Computed values

Crystal	Case	Method	Remark	Mean energy of reaction per molecule [eV]	Reaction energy for refilling the vacancy left by the most weakly bound molecule [eV]
bare Ru(0001) slab	full inhibitor layer of aniline (bound by aniline → C6H6N* + ½ H2), 1.57 nm² cell, 1.9 molecules per nm²	optB88-vdW//r2SCAN+rVV10	r2SCAN+rVV10 missed its lab check on layers' densities and losses	-2.10	-1.85
amorphous Si3N4 with 4.3 NH2 and 4.3 NH per nm²	full inhibitor layer of benzaldehyde (bound by benzaldehyde + H* → C7H7O*), 1.16 nm² cell, 4.3 molecules per nm²	HSE06-D3(BJ)//r2SCAN+rVV10	r2SCAN+rVV10 missed its lab check on layers' densities and losses; one patch of a glass that a learned potential made; the slab has a lower form; this layer may not form	-1.00	-0.90
amorphous SiO2 with 4.1 OH per nm²	full inhibitor layer of phenol (bound by phenol + OH* → C6H5O* + H2O), 1.45 nm² cell, 4.1 molecules per nm²	optB88-vdW//r2SCAN+rVV10	r2SCAN+rVV10 missed its lab check on layers' densities and losses; one patch of a glass that a learned potential made; the slab has a lower form; this layer may not form	-0.25	0.06
a-HfO₂ (6.7 OH/nm²)	full inhibitor layer of isopropanol (bound by iPrOH + OH* → C3H7O* + H2O), 1.19 nm² cell, 5.0 molecules per nm²	r2SCAN+rVV10	this method missed its lab check on layers' densities and losses; one patch of a glass that a learned potential made; the full layer is unfavourable at 200 °C and 100 Pa	-0.04	0.24
bare Mo(110) slab	full inhibitor layer of hexanethiol (bound by HexSH → C6H13* + S* + ½ H2), 1.54 nm² cell, 2.6 molecules per nm²	rev-vdW-DF2//r2SCAN+rVV10	r2SCAN+rVV10 missed its lab check on layers' densities and losses; the first product reacted further; this form may be reached only by further steps	-4.20	-3.98
a-Al₂O₃ (7.2 OH/nm²)	full inhibitor layer of phenol (bound by phenol + OH* → C6H5O* + H2O), 1.11 nm² cell, 3.6 molecules per nm²	HSE06-D3(BJ)//r2SCAN+rVV10	r2SCAN+rVV10 missed its lab check on layers' densities and losses; one patch of a glass that a learned potential made; the slab has a lower form	-0.52	-0.42
bare Cu(111)	full inhibitor layer of methoxytrimethylsilane (bound by SiMe3(OMe) → SiC4H11O* + ½ H2), 1.48 nm² cell, 2.7 molecules per nm²	r2SCAN+rVV10	this method missed its lab check on layers' densities and losses; the full layer is bonded otherwise than a lone molecule; the full layer is unfavourable at 200 °C and 100 Pa; this layer may not form	-0.07	-0.05
bare TiN(100)	full inhibitor layer of trichloro(propyl)silane (bound by Si(nPr)Cl3 → SiC3H7Cl2* + Cl*), 1.78 nm² cell, 1.7 molecules per nm²	optB88-vdW//r2SCAN+rVV10	r2SCAN+rVV10 missed its lab check on layers' densities and losses; its electronic state is in doubt	-2.38	-2.33